At the AM05 level, Sc2Ni2Si (010) [#15] (5.0 Å film) shows a work function of 2.97 eV.
At the DFT-HSE06 level, W5Mo3 (110) [#123] (4.4 Å film) shows a work function of 4.57 eV.
According to DFT-HSE06, Hf3Zr3AuSb2 (10-10) [#189] (13.3 Å film) has a work function of 4.06 eV.
At the DFT-HSE06 level, a (11-20) film of Zr4CSb2As (about 7 Å thick) shows a work function of 3.99 eV.
At the DFT-HSE06 level, a (10-10) film of CaHgSn (about 8 Å thick) shows a work function of 4.10 eV.
At the EV93 level, PdZnIn4 (101) [#123] (11.1 Å film) shows a work function of 3.55 eV.
According to DFT-r2SCAN, the (11-20) surface of V4AgGaC2 [P-6m2] (5.8 Å film) has a work function of 3.84 eV.
At the DFT-PBEsol level, Ru3Co2Ni (11-20) [#156] (5.3 Å film) shows a work function of 4.57 eV.
At the DFT-HSE06 level, Ba2Sr8Mg (110) [#12] (18.2 Å film) shows a work function of 2.38 eV.
At the DFT-PBEsol level, MgY2Ag (110) [#123] (10.4 Å film) shows a work function of 3.61 eV.
According to WC, Fe3C-type Pt3Si (001) (13.8 Å film) has a work function of 5.10 eV.
According to DFT-PBEsol, Mg3ZnAl (001) [#12] (8.3 Å film) has a work function of 3.87 eV.